Q: What does Boltzmann equation in r2SCAN+rVV10 give for InAsTe3 [P21/m] (remark: without scattering by electrons)?
A: The κL,max/κL,min (r2SCAN+vdW, 300 K) is 3.37, the smallest eigenvalue of the κL tensor at 300 K (r2SCAN-BTE) is 0.47 W/m·K and the lattice thermal conductivity (κxx + κyy + κzz)/3 at 300 K (r2SCAN, BTE) is 1.10 W/m·K.